First-principles data

With PBEsol, we obtain for Zr4CrCo3As4 (space group Pm) a shear modulus of 98 GPa and a modulus of elasticity of 249 GPa.
With r²SCAN+U, we obtain for lithium iron fluorosulfate (space group P1, #1) a shear modulus of 32 GPa and a modulus of elasticity of 85 GPa.
With r²SCAN, we obtain for Ni$_{6}$Ga$_{3}$GeAs$_{2}$ (space group Pmn2$_{1}$, #31) a shear modulus of 62 GPa.
Calculations on CsCeCdSe$_{3}$ (space group Cmcm, #63) with r²SCAN+rVV10 yield a shear modulus of 15 GPa and a modulus of elasticity of 38 GPa.
Calculations on NdFeC$_{2}$ (space group Cc, #9) with r²SCAN yield a shear modulus of 93 GPa and a modulus of elasticity of 231 GPa.
With r²SCAN+U, we obtain for HfV$_{4}$O$_{6}$ (space group Pnma, #62) a shear modulus of 88 GPa and a modulus of elasticity of 225 GPa.
Calculations on Mn$_{3}$PdP$_{4}$ (space group P2$_{1}$/m, #11) with r²SCAN yield a shear modulus of 86 GPa and a modulus of elasticity of 208 GPa.
Calculations on BaCo$_{2}$N$_{2}$ (space group I4/mcm, #140) with r²SCAN yield a shear modulus of 30 GPa and a modulus of elasticity of 81 GPa.
With r²SCAN+U, we obtain for LiCuO$_{2}$ (space group R$\bar{3}$m, #166) a shear modulus of 82 GPa and a modulus of elasticity of 204 GPa.
Calculations on Zr$_{2}$(CN$_{2}$)N$_{2}$ (space group P2$_{1}$/c, #14) with r²SCAN yield a shear modulus of 62 GPa and a modulus of elasticity of 158 GPa.
Calculations on ordered Zr$_{0.5}$Ti$_{0.5}$AsTe (space group Pmmm, #47) with r²SCAN+rVV10 yield a shear modulus of 63 GPa and a modulus of elasticity of 150 GPa.
With r²SCAN, we obtain for Ba$_{2}$AsI (space group R$\bar{3}$m, #166) a shear modulus of 15 GPa and a modulus of elasticity of 37 GPa.
Calculations on silver orthovanadate (space group P2$_{1}$2$_{1}$2$_{1}$, #19) with r²SCAN yield a shear modulus of 10 GPa and a modulus of elasticity of 27 GPa.
Calculations on Fe$_{9}$P (space group P6$_{3}$/mmc, #194) with r²SCAN yield a shear modulus of 51 GPa and a modulus of elasticity of 138 GPa.
With r²SCAN, we obtain for Ti$_{2}$VMoB$_{8}$ (space group R3m, #160) a shear modulus of 255 GPa and a modulus of elasticity of 584 GPa.
With r²SCAN, we obtain for Sr$_{2}$NiPd$_{3}$ (space group R$\bar{3}$m, #166) a shear modulus of 34 GPa and a modulus of elasticity of 90 GPa.
With r²SCAN+rVV10, we obtain for Na2PdTe2 (space group Cmc21) a shear modulus of 10.7 GPa and a modulus of elasticity of 28.6 GPa.
Calculations on Tl$_{2}$HgGeTe$_{4}$ (space group I$\bar{4}$2m, #121) with r²SCAN+rVV10 yield a shear modulus of 13 GPa and a modulus of elasticity of 33 GPa.
Calculations on FeCuAlGe (space group F$\bar{4}$3m, #216) with PBEsol yield a shear modulus of 29 GPa and a modulus of elasticity of 83 GPa.
Calculations on SrHf$_{2}$H$_{6}$ (space group P4/nmm, #129) with r²SCAN yield a shear modulus of 24 GPa and a modulus of elasticity of 67 GPa.
With r²SCAN, we obtain for Co3Cu2H3 (space group I4/mmm) a shear modulus of 75 GPa and a modulus of elasticity of 194 GPa.
With r²SCAN, we obtain for NaSrAs (space group P4/nmm, #129) a shear modulus of 26 GPa and a modulus of elasticity of 64 GPa.
Calculations on Co3Pt (space group Pm-3m) with r²SCAN yield a shear modulus of 101 GPa and a modulus of elasticity of 260 GPa.
Calculations on olivine MgFeSiO$_{4}$ with r²SCAN+U yield a shear modulus of 59 GPa and a modulus of elasticity of 155 GPa.